Computed values

hexagonal La2O3, substitutional Cr on the La site, charge 0, spin 3/2, about Cs symmetry, nucleus: Cr with 4 O at 1.86 to 1.94 Å, part of the defect and with the most spin | DD-PBE0 on HSE06 geometries (remark: transition-metal guests' couplings missed their lab check; the orbital term is left out, and may be large) | ⁵³Cr isotropic hyperfine parameter a 28.0 MHz | ⁵³Cr dipolar hyperfine coupling A_dip (A∥ = A_iso + 2A_dip) 1.08 MHz